DFT results

Q: What does PBEsol on HSE06 geometries give for the C-C pair (C_B–C_B) in h-boron nitride (at the measured lattice, charge +1, spin 1/2, about C2v symmetry, nucleus: B with 3 N at 1.44 to 1.47 Å, 2.5 Å from the atom with the most spin, mean of 2 alike)?
A: The ¹¹B isotropic HFCC is 1.09 MHz, the dipolar hyperfine coupling T of ¹¹B (A∥ = a_iso + 2T) is 1.56 MHz, the ¹¹B nuclear quadrupole coupling eQV_zz/h is 3.20 MHz and the atomic spin population (Voronoi partitioning) is 0.026 electrons.